First-principles data

Within r²SCAN+rVV10, a C atom (in C14H17Ru; bonded to 2 C and Ru, and to Ru of the surface) of reacted Ru(EtCp)2 (split into C14H17Ru (on Al and Ru) and H (on Ru)) on bare, unpassivated (110) RuAl (adsorbed at a surface density of 1.00 × 10¹⁴ per cm²) (remark: other products may be lower) is found to have a length of the shortest carbon–carbon bond of 1.44 Å, a maximum C–C bond length of 1.46 Å, a bond length d(C-Ru) of 2.36 Å, an adsorbate–surface C–Ru bond length of 2.05 Å and a vertical position with respect to the top non-H surface atom prior to adsorption of 1.8 Å. Within r²SCAN+rVV10, a C atom (in C4F5; bonded to 3 C) of reacted hexafluorobutadiene (split into C5H3F5 (with CH3 from the slab, with no bond to the surface) and F (on Si)) on amorphous SiO2 surface at a coverage of 4.1 Si-CH3 groups per nm² (adsorbed at a surface density of 0.69 × 10¹⁴ per cm²) (remark: one small patch, and a learned potential made the glass; other products may be lower) is found to have a length of the shortest carbon–carbon bond of 1.31 Å, a maximum C–C bond length of 1.49 Å and a vertical position with respect to the top non-H surface atom prior to adsorption of 0.7 Å. A C atom (bonded to 2 C and F, and to Si of the surface) of intact adsorbed hexafluorobutadiene on clean C54 TiSi2(001) surface (adsorbed at a surface density of 0.64 × 10¹⁴ per cm²) was studied in r²SCAN+rVV10 (remark: the thin slab distorts; the surface is metastable, as it has a lower form; at best metastable, as a reacted form is lower), where its length of the shortest carbon–carbon bond equals 1.45 Å, its maximum C–C bond length equals 1.52 Å, its bond length d(C-F) equals 1.57 Å, its adsorbate–surface C–Si bond length equals 2.01 Å and its vertical position with respect to the top non-H surface atom prior to adsorption equals 1.9 Å. A C atom (in C9H9O3Ru; bonded to 3 C and Ru; one of 2 alike) of the adsorbed product of the step Ru(dmbd)(CO)3 → C9H9O3Ru* + H* (Ru(dmbd)(CO)3 dissociates at a C-H bond of one of the diene's methyls; dmbd = 2,3-dimethylbutadiene) on Ru(0001) surface with a 1/4 ML p(2×2) oxygen adlayer in hcp hollow sites (adsorbed at a surface density of 0.99 × 10¹⁴ per cm²) was studied in r²SCAN+rVV10 (remark: the product may have lower forms), where its length of the shortest carbon–carbon bond equals 1.43 Å, its maximum C–C bond length equals 1.47 Å, its bond length d(C-Ru) equals 2.32 Å and its vertical position with respect to the top non-H surface atom prior to adsorption equals 2.1 Å.